DFT results

Crystal & System & Theory & Remark & Segregation energy of the most favorable segregation site, with respect to an interstitial site in bulk WSi2 (negative for binding) [eV] \\
\hline
(114)[1-10] symmetric tilt GB of C11b WSi2 with an interstitial N solute & area per solute atom of 0.82 nm² & GGA-PBEsol & not checked against measurements & -2.31 \\